First-principles data

a-InGaZnO4, O atom (bonded to 2 In and 1 Ga; to 1 In and 2 Ga without the defect; 3.38 Å from the defect) at interstitial H (charge -1; as a hydroxyl; nearest metals Ga at 2.3 Å, In at 2.4 Å, Ga at 2.4 Å, Ga at 2.6 Å and In at 3.0 Å); HSE06 on r2SCAN geometries (remark: such values missed their lab check; a learned potential made the glass; metals trap two of the electrons, and in HSE06 such forms are almost never as stable as charge +1; includes a lasting rearrangement of the glass; the sign means little, as η is near 1); C_Q(¹⁷O) 5.44 MHz
α-cristobalite SiO2(101) at a single-silanol coverage of 4.9 groups/nm², etch step (*O)3Si(CH3) + HCl(g) → (*O)3SiCl + CH4(g) (HCl replacing CH3), simulation box with 1.63 nm² in-plane area; HSE06-D3(BJ)//r2SCAN+rVV10 with a ωB97M-V cluster correction (remark: not checked against measurements); E_ads of the reactant (negative if bound) -0.39 eV; ΣE(isolated products) − ΣE(isolated reactants) -0.85 eV; ΔE_rxn from isolated reactants to adsorbed products (before desorption) -0.99 eV; energy required to desorb the volatile reaction product 0.15 eV